DFT results

When an Cu adatom on Cu(111) is calculated with r²SCAN+rVV10, the nearest-neighbor Cu distance at the lowest-energy site is 2.35 Å, the height h at the preferred adsorption site, above the top atom of the clean surface is 1.81 Å, the net atomic charge from Bader analysis at the most stable site is 0.04 e, the adatom spin moment magnitude (Hirshfeld) at the preferred adsorption site is 0.00 μB and the E_hcp − E_fcc is 0.014 eV.